DFT results

Bi1 P9 (#4); HSE; computed band gap: 2.24 eV
Ni2Zn14Si17P31 (P2); r²SCAN; computed band gap: 0.00 eV
N6 Zr5 (#164); r²SCAN; computed band gap: 0.00 eV
As2 Ga4 S3 (#36); HSE; computed band gap: 2.76 eV